Simulation summary

| Crystal | Symmetry | Functional | Heat of formation [eV/atom] |
|---|---|---|---|
| SnGe3Se4 | Pm | r2SCAN+rVV10 | -0.27 |
| Cr3FeW2 | R-3m | r2SCAN | 0.23 |
| PtZn5Zr6 | Immm | r2SCAN | -0.41 |
| CoCuLa2Zn | P21/m | r2SCAN | -0.11 |